First-principles data

Task: estimate the DFT-r2SCAN result for Y<sub>2</sub>Pd<sub>9</sub>Sn (space group P4/mmm, No. 123).
Answer: modulus of rigidity 58.1 GPa, modulus of elasticity 154 GPa, Poisson's ratio ν 0.32, mass density 10.3 g cm⁻³, bulk modulus (K) 146 GPa and universal anisotropy index A^U 0.36

Q: What does DFT-r2SCAN give for HfMn<sub>2</sub>Si<sub>2</sub> (space group I4/mmm, No. 139)?
A: The electron occupation of the 5d subshell per hafnium atom is 3.2, the occupied Hf 5d band centre relative to E<sub>F</sub> is -2.85 eV, the electron occupation of the 3d subshell per manganese atom is 5.9, the occupied Mn 3d band centre relative to E<sub>F</sub> is -2.21 eV, the electron occupation of the 3p subshell per silicon atom is 3.1 and the occupied Si 3p band centre relative to E<sub>F</sub> is -4.00 eV.

Task: estimate the r²SCAN shifted to the HSE06 gap result for ZrGeO4 (space group I41/amd).
Answer: refractive index in the long-wavelength limit 1.95, high-frequency relative permittivity 3.80, refractive index at 589 nm 1.98, optical birefringence (λ → ∞) 0.079, birefringence (λ = 589 nm) 0.081 and Abbe number (ν<sub>d</sub>) 45

Task: estimate the DFT-r2SCAN result for Tl2Ag2F7 (space group Cmmm).
Answer: density of states at the Fermi level with spin-orbit coupling 0.11 per eV per atom

Q: What does DFT-r2SCAN give for La<sub>4</sub>Fe<sub>3</sub>Al<sub>16</sub> (space group P4/mmm, No. 123) (remark: metallic, and in good metals electrons carry most of the heat)?
A: The bulk modulus divided by modulus of rigidity is 1.26, the speed of longitudinal sound waves is 6.06 km/s, the transverse acoustic velocity is 3.76 km/s, the mean sound speed is 4.15 km/s, the Debye temperature is 459 K and the κ<sub>min</sub> is 1.0 W/mK.

Q: What does DFT-r2SCAN give for Au<sub>3</sub>GeP<sub>7</sub> (space group P2<sub>1</sub>/m, No. 11)?
A: The DOS(E<sub>F</sub>) is 0.074 per eV per atom.

Q: What does DFT-r2SCAN give for Mg<sub>3</sub>Ag<sub>4</sub>Sn<sub>2</sub> (space group C2/m, No. 12)?
A: The volume-normalized absorption cross section of a small nanosphere in water (400–700 nm) is 12 μm²/μm³ and the volume-normalized absorption cross section of a small nanosphere in water (700–1350 nm) is 4.4 μm²/μm³.

Task: estimate the DFT-HSE06 result for TlSc(SO<sub>4</sub>)<sub>2</sub> (space group C2/m, No. 12).
Answer: computed smallest valence-to-conduction band separation at the same k-point 6.46 eV, bandgap calculated with spin–orbit coupling (SOC) 6.33 eV and computed direct band gap with SOC 6.45 eV